TiTaN [Pmn21] / DFT (r2SCAN) / bulk modulus B0: 248 GPa
titanium boride Ti3B4 [Immm], (001) surface / DFT (r2SCAN) / specific surface energy: 2.32 J/m^2
mercury molybdenum oxide Hg2Mo2O7 [P2/c] / G0W0 with the Bethe-Salpeter equation (from r2SCAN) / lowest zero-momentum exciton energy EX (G0W0/BSE): 3.46 eV / calculated electron–hole binding energy counted in the optical gap E_opt: 0.41 eV
NiAu(CN)4 [Cmcm] / r2SCAN+rVV10 / volume per atom: 16.3 Å³/atom